Calculated properties

## V2OH4 (space group C2/m)
DFT-PBEsol results
formation energy: -0.6 eV per atom

## CsRbAg2S6 (space group C2)
DFT (LDA) results
remark: doubtful: it includes the strain energy of another functional's geometry
formation energy: -0.5 eV per atom

## CaZnOS (space group P6_3mc)
DFT-PBEsol results
formation energy: -1.9 eV per atom

## LaScNi2Ga2 (space group P-3m1)
SOGGA results
remark: doubtful: it includes the strain energy of another functional's geometry
formation energy: -0.6 eV per atom

## Cu2SiSe4 (space group I-42m)
r²SCAN+SOC results
remark: doubtful: it includes the strain energy of another functional's geometry
formation energy: -0.3 eV per atom

## Ni2TeSe3 (space group R-3m), sheet, 1 layer
HSE06+D3(BJ) results
remark: doubtful: it includes the strain energy of another functional's geometry
formation energy: -0.1 eV per atom

## ordered ScSbSe1.5Te1.5 (space group Cm)
vdW-DF3-opt1 results
remark: doubtful: it includes the strain energy of another functional's geometry
formation energy: -0.8 eV per atom

## Ti3Rh2NiGaAl2 (space group Amm2)
PET-OMat-S (machine-learned potential) results
formation energy: -0.7 eV per atom